{"formula": "Tl₂F₃", "sg": "C2/m", "xc": "r²SCAN", "closest Tl–F contact distance [Å]": 2.12}
{"formula": "La2RhTe", "sg": "P21/m", "xc": "r2SCAN+rVV10", "total DOS at the Fermi energy calculated with SOC [per eV per atom]": 0.47}
{"formula": "Y₂TiPt₃Al₄", "sg": "P4̄m2", "xc": "r²SCAN", "CIE 1976 lightness": 80, "redness (a*)": -1, "CIELAB b* (+ yellow, − blue)": 10, "colour coordinate C* (CIELAB)": 10}
{"formula": "La2Cu6P5", "sg": "I4/mmm", "xc": "r²SCAN", "occupation n_5d per La atom": 2.1, "occupation n_4f per La atom": 0.2, "occupied La 4f band centre relative to EF [eV]": -1.80, "occupation n_3d per Cu atom": 9.7, "occupied Cu 3d band centre relative to EF [eV]": -3.49, "occupation n_3p per P atom": 4.0}
{"formula": "MgNi₂O₄", "sg": "P1̄", "xc": "r2SCAN+U", "average Bader charge of Mg [e]": 1.75, "average Bader charge of Ni [e]": 1.37, "average Bader charge of O [e]": -1.13}
{"formula": "K3Co(NO2)6", "sg": "Fm-3", "xc": "r2SCAN+U", "bulk-to-shear modulus ratio": 1.75, "longitudinal elastic wave velocity (vl) [km/s]": 4.24, "transverse speed of sound [km/s]": 2.41, "vm [km/s]": 2.68, "TD [K]": 340, "minimum lattice thermal conductivity [W/mK]": 0.91}
{"formula": "Ta₄WIr₅", "sg": "P4/mmm", "xc": "r²SCAN", "calculated Eg [eV]": 0.00}
{"formula": "Sc₄PdGe₃", "sg": "Pmm2", "xc": "r²SCAN", "DOS(EF) [per eV per atom]": 0.59}